r²SCAN predicts that Nd₂GeO₅ (space group P2₁/c, no. 14) has an E(VB) − E(VB−1) of 0.00 eV.
r²SCAN gives Cu₂La₃Si₄ (space group C2/m, no. 12) a zz component of the Cu electric-field-gradient tensor in its principal axis system of 2.45 ×10²¹ V/m², an EFG asymmetry parameter η at the Cu site of 0.45, a magnitude of the Cu quadrupole coupling constant of 13.0 MHz and a highest pure quadrupole resonance frequency of copper of 6.73 MHz.
r²SCAN gives RhInSn (space group F-43m) (remark: metallic, and in good metals electrons carry most of the heat) a Pugh's ratio B/G of 3.18, a speed of sound (longitudinal) of 4.26 km s⁻¹, a sound velocity v_T (shear mode) of 2.01 km s⁻¹, a Debye velocity of 2.26 km s⁻¹, a Θ_D of 244 K and a κ_min of 0.60 W/m·K.
r²SCAN gives La3CoSn (space group P-1) a shortest La–Co bond length of 2.38 Å and a shortest Co–Sn bond length of 2.71 Å.
r2SCAN+rVV10 gives OsKH₂Br₈ (space group P-1, no. 2) a cell volume per atom of 28.9 Å³ per atom.
r²SCAN predicts that cesium hexafluoroarsenate (space group R-3, no. 148) has a valence-band hole effective mass within the ab plane of 40 m_e.
r2SCAN+rVV10 gives C₁₄H₁₃NO₃S (space group P-1, no. 2) an E(VB) − E(VB−1) of 0.07 eV.
r²SCAN predicts that Mg6AuIn (space group P-6m2) has an orbital-resolved DOS at E_F for Au 5d (eV⁻¹ per Au atom) of 0.037, an orbital-resolved DOS at E_F for In 5s (eV⁻¹ per In atom) of 0.076 and an orbital-resolved DOS at E_F for In 5p (eV⁻¹ per In atom) of 0.39.
r²SCAN gives MoWCu₂Sr₄O₁₂ (space group P4/m, no. 83) a valence-band hole effective mass within the ab plane of 9.5 m_e and a c-axis hole effective mass of 0.45 m_e.
r²SCAN predicts that MoTiGe₄ (space group Cmmm, no. 65) has a DOS at E_F of 0.38 per eV per atom.
r2SCAN+rVV10 predicts that copper antimony ditelluride (space group Pnma, no. 62) has a single-crystal elastic constant C44 of 23.4 GPa, a single-crystal elastic constant C55 of 20.0 GPa and a single-crystal elastic constant C66 of 20.5 GPa.
r2SCAN+U predicts that Os₂NiBa₄O₁₂ (space group R-3m, no. 166) has an O 2p orbital occupancy per atom of 5.0 and an oxygen 2p band centre (filled states only, Fermi level at zero) of -3.70 eV.
r²SCAN predicts that AlGaCu₂Fe₂Ti₂ (space group P-4m2, no. 115) has a max. atomic-sphere spin moment m_s of 1.93 μ_B and an energy difference E_non-AM − E_AM between the most stable non-altermagnetic and altermagnetic orders of -1.3 meV per magnetic atom.
r²SCAN predicts that AlMgYCa (space group P4mm, no. 99) has a cell volume per atom of 26.7 Å³ per atom.
GW (G0W0@r2SCAN) gives HgCd2Se3 (space group Cc) a calculated smallest valence-to-conduction band separation at the same k-point of 0.89 eV, a Z factor at the valence band edge of 0.71, a Z factor at the conduction band edge of 0.74, a calculated band gap including spin-orbit coupling of 0.78 eV and a calculated minimum direct band gap with spin-orbit coupling of 0.78 eV.
r²SCAN gives La8C3NCl4 (space group R-3m) a ħω_p (intraband, unscreened) of 3.08 eV, a minimum unscreened plasma energy over polarizations of 1.34 eV, an energy of the lowest-lying plasmon of 11.42 eV, a fraction of incident sunlight absorbed by an opaque specimen of 61 %, a T_vis of a 10 nm film of 70 % and a hyperbolic spectral bandwidth Δ(ħω) of 0.85 eV.